Calculated properties

crystal, space group, system, method, remark, result
MgBr2, P-3m1, temperature: 300, r²SCAN+rVV10, -, "vdW-corrected r2SCAN phonon thermal conductivity κph in the direction of best heat conduction at 300 K 6.2 W/mK; mean κ_lat at 300 K with no phonon–isotope scattering (r2SCAN phonon BTE) 4.49 W/mK; 4-phonon to total scattering rate ratio for heat-carrying modes (phonon BTE, r2SCAN, 300 K) 9.0 %; phonon mean free path at 50% cumulative lattice thermal conductivity at 300 K (BTE, r2SCAN) 17.2 nm; BTE-calculated LTC along the a axis at 300 K using r2SCAN 6.20 W/mK; BTE-calculated b-direction phonon thermal conductivity κph at 300 K in r2SCAN 6.20 W/mK"
HfAs2S2, R-3m, temperature: 300, r²SCAN+rVV10, without scattering by electrons, vdW-corrected r2SCAN phonon thermal conductivity κph in the direction of best heat conduction at 300 K 28.2 W/mK; mean κ_lat at 300 K with no phonon–isotope scattering (r2SCAN phonon BTE) 19.14 W/mK; BTE-calculated LTC along the a axis at 300 K using r2SCAN 28.22 W/mK; BTE-calculated b-direction phonon thermal conductivity κph at 300 K in r2SCAN 28.22 W/mK; lattice thermal conductivity κL in the c direction at 300 K from the phonon BTE with the r2SCAN functional 0.80 W/mK